Computed values

crystal	space group	functional	calculated smallest direct gap [eV]	hole mass (harmonic mean over directions) [m_e]
GeO6PbTe	P312	HSE06	3.980	0.606